Computed values

Within hybrid DFT (HSE06), Cu2In2STeSe2 in C2 (remark: doubtful: it includes the strain energy of another functional's geometry) is found to have a Cu2In2SSe3–Cu2In2STe3 mixing energy (C2 endmembers as reference) of 5.330 meV per atom.